We ran r2SCAN on a neutral La vacancy (9-fold site) in La8PtGe5 (I-4) (28-atom cell) and found that its average nearest-neighbor outward relaxation at the defect site is -0.014 angstrom and its maximum host-atom displacement is 0.527 angstrom.
When neutral antisite Al on the Y sublattice (next to 6 O) in YAlCO (R-3m, no. 166) (calculated in a cell of 32 atoms) is calculated with HSE06, the calculated largest eigenvalue gap in the neighborhood of the Fermi level is 1.146 eV and the calculated E_LUMO − E_HOMO is 1.146 eV.